Computed values

Calculations on orthorhombic MgTi4N5 in Immm with EV93 yield a DOS within ~0.2 eV of E_F of 0.326 states/eV per atom. Calculations on tetragonal Hf2NbGa in P4/mmm with r2SCAN yield a unit cell dimension a of 3.457 angstrom, a cell parameter along the c axis of 6.393 angstrom, a mass density of 11.29 g/cm^3, an average distance from each atom to its closest neighbor of 2.919 angstrom and a shortest interatomic distance d_min of 2.918 angstrom. With PBEsol, we obtain for a (110) surface slab of Cu8Sb (~11 Å thick) a unit cell dimension a of 3.713 angstrom, a lattice constant b of 11.02 angstrom, an average distance from each atom to its closest neighbor of 2.508 angstrom and a distance between the outermost atomic planes of 9.216 angstrom. With TM, we obtain for the monoclinic NiPS (110) surface in P21/c (7.7 Å slab) (remark: doubtful: it includes the strain energy of another functional's geometry) a surface energy of 1.06 J/m2.